Within DD-PBE0 on HSE06 geometries, Mo on Sn's site in rutile SnO2 [P42/mnm] (charge 0, spin 1, about C2h symmetry, nucleus: Sn with 6 O at 2.06 to 2.07 Å, 3.72 Å from the atom with the most spin, mean of 2 alike) (remark: the isotropic part lacks core polarization) is found to have an a_iso(¹¹⁹Sn) of -84.4 MHz and an anisotropic ¹¹⁹Sn hyperfine coupling constant b (A∥ = a + 2b) of -2.31 MHz.